1. one additional F atom incorporated in an amorphous Ta4N matrix, single cell, lowest-energy site, Ta neighbors at 2.21, 2.23, 2.49 and 2.55 Å: r2SCAN (remark: a most stable site has a host atom moved to another place, and a lower one may have been missed; a learned potential made the glass) Bader charge of F -0.84 e, rough partial volume of F 7.5 Å³, largest displacement of a host atom (one of N) 3.05 Å
2. anatase (titanium dioxide), N_O-N_O, charge -1, spin 1/2, about C1 symmetry, nucleus: O with 3 Ti at 1.89 to 2.02 Å, 2.8 Å from the atom with the most spin: DD-PBE0 on HSE06 geometries (remark: this charge is never the stable one) isotropic ¹⁷O hyperfine coupling a -8.54 MHz, axial ¹⁷O hyperfine coupling b (A∥ = a + 2b) -3.55 MHz, quadrupole coupling eQVzz/h of ¹⁷O -0.90 MHz, net spin on the atom (in its Voronoi cell) 0.021 electrons
3. hydrolysis of the Cd–Se bond in the CdSe cluster model Cd(OH)(H2O)2-SeH by H2O in aqueous solution, hydrolytic cleavage in neat water with 3 additional explicit waters: PBE0-D3(BJ)/SMD//B3LYP-D4 (remark: this method missed its lab check; includes the metal's uptake of water; the metal may hold too few waters) Gibbs energy of the reactant complex relative to the separated reactants (25 °C) -13.0 kJ/mol, Gibbs energy of the transition state relative to the separated reactants (Cd-Se breaks, 25 °C) 50.7 kJ/mol, Gibbs energy of the product complex relative to the separated reactants (25 °C) 49.0 kJ/mol
4. β-ZrF4(-111), reaction ZrI3* + F* → Zr vacancy + ZrFI3(g) at a top Zr atom (originally bonded to 6 F), 1.80 nm² cell: r2SCAN+rVV10 (remark: not checked against measurements) desorption energy of the etch product 1.80 eV
5. bare Mo(110), O atom (bonded to C, and to 2 Mo of the surface; one of 2 alike) of intact adsorbed Co(CO)3(NO), coverage 0.89 per nm²: PBEsol ΔSCF on r2SCAN+rVV10 geometries (remark: not checked against measurements) core-level O 1s binding-energy shift (relative to O bonded to C in gaseous Co(CO)3(NO), after adding the adsorbate-free surface's work function) -3.81 eV
6. hydroxylated hexagonal La2O3(0001), with 10.0 OH per nm², surface O atom (bonded to 2 H and La; donating an H bond to O; 0.1 Å above the adsorbate-free surface's top heavy atom) beside intact adsorbed acetylacetone (enol), coverage 0.83 per nm²: r2SCAN+rVV10 (remark: one of several forms of this termination; the surface is metastable, as it has a lower form; at best metastable, as a reacted form is lower; a bond of the surface opens) shortest bond length O-H 0.96 Å, longest bond length O-H 1.03 Å, bond length O-La 2.77 Å, hydrogen-bond length from H to its acceptor (donated to O) 1.57 Å
7. alpha-quartz germanium dioxide (space group P3121, No. 152), H_i-H_i, charge +1, spin 1/2, about C1 symmetry, nucleus: O with 1 H at 0.98 Å and 2 Ge at 1.85 to 1.99 Å, 1.99 Å from the atom with the most spin: HSE06 (remark: this charge is never the stable one) principal ¹⁷O hyperfine value (smallest in size) -40.6 MHz, principal ¹⁷O hyperfine value (middle in size) -40.8 MHz, principal ¹⁷O hyperfine value (largest in size) -53.2 MHz, core-polarization part of the isotropic ¹⁷O hyperfine coupling 2.32 MHz
8. amorphous 2:1:3 indium-gallium-zinc oxide, O atom (of a hydroxyl; neighbours Zn at 1.99 Å (which has 4 O), Zn at 2.13 Å (4 O), Zn at 2.16 Å (5 O); H at 0.987 Å; 0.99 Å from the defect) at interstitial H (charge +1; as a hydroxyl; nearest metals Zn at 2.3 Å, Zn at 2.5 Å, Zn at 2.5 Å, Zn at 2.6 Å and Ga at 2.8 Å): HSE06 ΔSCF on r2SCAN geometries (remark: a learned potential made the glass; without the cell's charged background, about 0.2 eV higher per unit of positive charge) core-level O 1s binding-energy shift (relative to its element's mean in the defect-free film) 1.47 eV
9. Fe adatom on Cu(110): r2SCAN+rVV10 distance to the nearest Cu atom (at the easiest hop's saddle) 2.33 Å, height above the clean surface's outermost atom (at the easiest hop's saddle) 1.09 Å, Bader charge (at the easiest hop's saddle) 0.37 e, magnitude of its Hirshfeld spin moment (at the easiest hop's saddle) 3.38 μB
10. added gallium atom in densified amorphous SiO2, +1 charge state, average over supercells: HSE06 on r2SCAN geometries (remark: not checked against measurements; the glass is a bond-switching model) barrier to migrate 10 Å from its lowest site 1.69 eV
11. α-quartz SiO2(10-10) with 7.6 vicinal silanols per nm², after replacing 2.3 OH per nm² by F, reaction OH(surface) + HF(g) → F(surface) + H2O(g), surface unit cell of 1.31 nm²: HSE06//r2SCAN+rVV10 (remark: not checked against measurements) mean reaction energy (from zero up to this coverage) -0.21 eV, mean reaction energy (from 0.8 per nm² up to this coverage) -0.22 eV
12. one Nb atom on a free-standing 1H-WSe2 sheet missing one complete WSe_6 trigonal prism: r2SCAN+rVV10 (remark: this method missed its lab check; includes a lasting relaxation of the sheet; the empty opening is metastable) binding energy (at its deepest site, against the free atom, positive if bound) 8.23 eV, energy relative to bulk Nb (at its deepest site) -1.47 eV, energy relative to an adatom on the pristine sheet (at its deepest site) -6.53 eV
13. monoclinic zirconia (space group P21/c, No. 14), Sc_Zr-Si_Zr, charge -1, C1 symmetry, local vibrational mode: the highest of 3: r2SCAN share of the mode's kinetic energy (on an O 1.64 Å from the defect's Si) 0.41, share of the mode's kinetic energy (on the defect's Si) 0.35, share of the mode's kinetic energy (on an O 1.65 Å from the defect's Si) 0.16
14. RhCl(PF3) adsorbed on Rh(100): rev-vdW-DF2 net Bader charge on the adsorbate -0.31 e, work function change on adsorption (one adsorbate per 1.16 nm²) 0.21 eV, highest harmonic wavenumber of the adsorbate 814 cm-1
15. non-crystalline Ga-Zn oxide of metal composition Ga:Zn = 1:2, O atom (bonded to 2 Ga and 1 Zn at 1.83 to 2.04 Å), pristine, quenched model 4: r2SCAN (remark: such values missed their lab check; a learned potential made the glass; the sign means little, as η is near 1) quadrupole coupling C_Q of ¹⁷O -4.47 MHz, field-gradient asymmetry η 0.98
16. wurtzite GaN (space group P63mc), B on Ga's site next to Fe on Ga's site, charge -1, spin 2, about C1 symmetry, nucleus: N with 3 Ga at 1.91 Å and 1 Fe at 2.06 Å, 2.06 Å from the atom with the most spin: HSE06 principal ¹⁴N hyperfine value (smallest in size) 2.40 MHz, principal ¹⁴N hyperfine value (middle in size) 2.79 MHz, principal ¹⁴N hyperfine value (largest in size) 4.35 MHz, core-polarization part of the isotropic ¹⁴N hyperfine coupling -0.46 MHz
17. polar o-ZrO2 with 6.25% of the cations replaced by La and 1.56% of the O sites left vacant as compensation, (001)-oriented film at 0% epitaxial strain, biaxial, one Zr30La2O63 special quasirandom structure, uniform switching in which polar layers become spacers and vice versa: HSE06 on r2SCAN+rVV10 geometries calculated band gap (at the transition state) 5.11 eV
18. the reaction Si2Cl6* → 2 SiCl3* on Si-terminated NbSi2(10-12) precovered with 3.9 Si per nm², 1.53 nm² cell: rev-vdW-DF2 (remark: not checked against measurements; the surface itself rearranges; the search may have missed a lower arrangement of the layer) reaction energy (each species adsorbed separately) -1.60 eV
19. product complex (PC) for the ligand exchange TaH(CH3O)4(g) + AlH3(g) → TaH2(CH3O)3(g) + AlH2(CH3O)(g), singlet spin state: ωB97X-D3(BJ) Al-O distance (bond that the reaction forms) 1.83 Å, Al-O Mayer bond order (bond that the reaction forms) 0.68
20. O vacancy with added H near the SiO2/Si(001) interface (model 3), depth in Si = 0.3 Å, relative to interface 1: HISS (remark: one site in one model; not checked against measurements) binding energy (positive if bound) relative to a free H atom (charge 0 before and after) 1.82 eV, binding energy (positive if bound) relative to a free H atom (Fermi level at the VBM of Si) 2.76 eV, binding energy (positive if bound) relative to a free H atom (Fermi level at mid-gap of Si) 2.06 eV, binding energy (positive if bound) relative to a free H atom (Fermi level at the CBM of Si) 2.10 eV
21. a CuInP2S6-type monolayer of CuInP2Se6, at +1% biaxial strain, relaxed from a polar start, dipole pointing up: PBEsol (remark: not checked against measurements) lattice constant 6.430 Å, thickness between its outer atomic planes 3.47 Å, out-of-plane 2D polarization (positive upward) 2.79 pC/m, electrostatic potential step (vacuum above minus below) 0.315 V, mean in-plane 2D stress (positive if tensile) 0.78 N/m
22. non-crystalline Ga-Zn oxide of metal composition Ga:Zn = 5:1, O atom (bonded to 3 Ga; 3.73 Å from the defect) at interstitial H (charge -1; as a hydroxyl; nearest metals Zn at 2.3 Å, Ga at 2.3 Å, Ga at 2.4 Å, Ga at 2.7 Å and Ga at 3.0 Å): LAK on r2SCAN geometries (remark: such values missed their lab check; a learned potential made the glass; metals trap two of the electrons; includes a lasting rearrangement of the glass) quadrupole coupling C_Q of ¹⁷O 5.01 MHz
23. dissociative electron ionisation of an isolated Co(CO)(NO)(N2) molecule into Co(CO)(NO)⁺, neutral N2 and 2 outgoing electrons: CCSD(T)//ωB97X-D3(BJ) (remark: not checked against measurements; some of this molecule's thresholds have a large triples correction) thermochemical threshold energy at 0 K 8.28 eV
24. tetragonal (P42/nmc) phase of Hf0.25Zr0.75O2 doped with Gd on 12.5% of cation sites, with 3.12% of the O sites vacant for charge compensation, no applied stress, one SQS realization with cell contents Zr21Hf7Gd4O62: PBEsol (remark: the same calculation in r2SCAN+rVV10 missed its lab check; the polar phase is strongly distorted; a more distorted form of the stress-free polar phase is lower) energy relative to the polar Pca21 phase -50.2 meV per formula unit
25. zinc blende silicon carbide, Al_Si-B_Si, most stable geometry for each charge state: HSE06 (remark: the pair may not be bound; not checked against measurements) change in formation energy at a hydrostatic volume change of -1.5% (charge -2, Fermi level at the valence band top) -48 meV, change in formation energy at a hydrostatic volume change of +1.5% (charge -2, Fermi level at the valence band top) 43 meV, change in formation energy at -2% biaxial strain in the (001) plane in the most favourable orientation (charge -2, Fermi level at the valence band top) -278 meV, change in formation energy at +2% biaxial strain in the (001) plane in the most favourable orientation (charge -2, Fermi level at the valence band top) -250 meV, change in formation energy at -1% strain under uniaxial stress along [110] in the most favourable orientation (charge -2, Fermi level at the valence band top) -167 meV, change in formation energy at +1% strain under uniaxial stress along [110] in the most favourable orientation (charge -2, Fermi level at the valence band top) -67 meV
26. polar o-HfO2 with 12.5% of the cations replaced by Sc and 3.12% of the O sites left vacant as compensation, (001) epitaxial film, biaxial strain of +2%, alloy modelled by one Hf28Sc4O62 SQS, spatially uniform switching via a tetragonal structure: r2SCAN+rVV10 (remark: the tetragonal structure is distorted) volume per cation site (at the transition state) 34.19 Å³, calculated band gap (at the transition state) 4.42 eV
27. t-HfO2 (101) slab in vacuum (P42/nmc, 5 cation layers), Miller indices referred to a 3.6 × 3.6 × 5.2 Å cell, 5 H2O adsorbed per 45 Å² surface cell on each side: r2SCAN on r2SCAN+rVV10 geometries (remark: not checked against measurements; it may have no barrier to the lower form; only metastable) energy relative to the bulk monoclinic (P21/c) phase and free H2O at 0 K -11.2 meV per cation
28. non-crystalline In-Zn oxide of metal composition In:Zn = 1:2, O atom (neighbours Zn at 1.93 Å (which has 4 O), In at 2.05 Å (5 O), In at 2.13 Å (6 O); 3.23 Å from the defect) at an O vacancy (charge +2; the missing O was bonded to 3 Zn; nearest metals Zn at 2.1 Å, Zn at 2.2 Å, Zn at 2.8 Å, Zn at 2.8 Å and Zn at 3.2 Å): LAK on r2SCAN geometries (remark: such values missed their lab check; a learned potential made the glass) quadrupole coupling C_Q of ¹⁷O 2.99 MHz, field-gradient asymmetry η 0.59
29. Ag solute at the Σ5 (210)[001] STGB in bcc W, W-site substitution, solute areal density 1.11 nm⁻²: PBEsol + SOC + Landauer transport (remark: the same calculation in r2SCAN missed its lab check on pure metals' clean boundaries; may not be converged) specific resistance added to the clean boundary's 0.1 fΩ m², specific resistance 1.69 fΩ m², mean electron reflection probability 57.2 %, Landauer conductance per area 0.3390 ×10¹⁵ S/m²
30. InGaZnO4 (amorphous), reaction In-O + NH3 → In-NH2 + H-O of one molecule with one In-O bond, one In–O bond (2.12 Å, chosen for a low saddle-point energy), In under attack 6-fold coordinated by O, leaving O shared by 1 Zn and 2 In at 116° and 138° to the bond: r2SCAN+rVV10 (remark: not checked against measurements; a learned potential made the glass; other bonds change too; the search is unsure in glasses with a metal) energy of the molecule beside the bond before it reacts (relative to the free gas and the empty glass) 0.26 eV
31. Si(Hf) substitutional point defect at the 180° domain wall with (010) wall plane in FE orthorhombic Pca2_1 HfO2, tetragonal pattern maintained, polar layers aligned, -2% biaxial strain orthogonal to the polar axis, defect charge q = 0, located at (0, 0, 0) of the non-polar parent cell, one defect per 52 Å² of wall: HSE06 on r2SCAN+rVV10 geometries (remark: not checked against measurements) size of its energy difference between the two domains 0.001 eV
32. reaction [Rh(H2O)6]³⁺ + C2H3O2⁻ ⇌ [Rh(C2H3O2)(H2O)5]²⁺ + H2O in aqueous solution, ligand, in any protonation state: acetate: ωB97M-V/C-PCM//B3LYP-D4 with no outer waters (remark: the same calculation in ωB97M-V/SMD missed its lab check) log10 of the binding constant at 25 °C 27.8